{"compound": "Li₂NdIn", "space_group": "Fm3̄m, No. 225", "method": "GGA-PBE", "remark": "not the ground state", "cell volume per atom [A^3/atom]": 22}
{"compound": "CdHgZn2S4", "space_group": "P3m1", "system": "+2.4% biaxial strain in the (0001) plane", "method": "GGA-PBE", "cell volume per atom [A^3/atom]": 24}